WC gives NbW2Mo (P2/m) (under +1% of biaxial strain in the (001) plane (on the ordered crystal's own axes)) a N(E) within ~0.4 eV of E_F of 0.451 states/eV per atom.
DFT-PBE predicts that Bi-I(0001) (d_slab = 11.6 Å) (remark: doubtful) has a N(E) within ~0.2 eV of E_F of 0.098 states/eV per atom.
DFT-PBE predicts that a slab cut parallel to the (101̄0) plane of SrIn₂ (ca. 9 Å thick, outermost indium exchanged for bismuth) has an electron work function of 3.9 eV.
DFT-r2SCAN predicts that W₅Mo₂ (Fmmm) has an average volume per atom of 16 Å³/atom.